Mn2Co3Ni(131) surface (Cmmm) | r2SCAN | work function 4.61 eV
Fe5Ga2Si(101) surface (I4/mmm) | r2SCAN | work function 4.40 eV
Zr8O2N7(0001) surface (R-3m) | r2SCAN | work function 3.84 eV
La3CBi(021) surface (Cmmm) | r2SCAN | work function 2.70 eV
Cs3YRu4Si2P2(010) surface (Cmcm) | r2SCAN+rVV10 | work function 2.06 eV
Fe3CoAl4 (P4/mmm), (101) surface | r2SCAN | work function 4.25 eV
In2Bi(11-20) surface (P6_3/mmc) | r2SCAN+rVV10 | work function 4.00 eV
Ga3Zr8Si5Te8(001) surface (P-4m2) | r2SCAN | work function 4.89 eV
LuMnB2(100) surface (Pnma) | r2SCAN | work function 4.18 eV
Fe2Ga(101) surface (Pnma) | r2SCAN | work function 4.49 eV
NiCu3 (Pm-3m), (221) surface, no spin | r2SCAN | work function 4.64 eV
Ni2Pd3 (C2/c), (110) surface | r2SCAN | work function 4.75 eV